Computed values

Q: What does PBE give for ordered Li0.5Cs0.5Br in P4/mmm, tetragonal?
A: The ρ is 3.877 g/cm3, the mean distance to the closest neighbouring atom is 3.437 angstrom, the lattice parameter a is 3.945 angstrom, the lattice parameter c is 24.74 angstrom and the mean first-shell distance ⟨R⟩ for the Cs site is 3.806 angstrom.